With DFT (PBEsol), we obtain for WRuO<sub>4</sub> (I4<sub>1</sub>md, No. 109) a compression modulus of 272 GPa.